Calculated properties

Fe₃Co₃Pd₂PtNi₃ [Pm, No. 6] by EAM (force field) (remark: doubtful: the cell and its end members may not have kept one structure) → energy of mixing from FeCoPtNi and FeCoPdNi in the Pm structure 8.894 meV/atom